| crystal | system | theory | remark | Gibbs free energy of TS2 (Si–Cl bond cleavage) relative to the separated reactants at 25 °C [kJ mol⁻¹] |
|---|---|---|---|---|
| cleavage of the Si–Cl bond in Si(SiH₃)₃–Cl (a cluster model of halogen-etched silicon) by H₃PO₄ in aqueous solution | explicit solvation by 3 further H2O, 1 mol dm⁻³ etchant, by an associative mechanism | ωB97M-V/C-PCM//B3LYP-D4 | this method missed its lab check; no saddle was found, so a constrained structure stands in for it | 52.2 |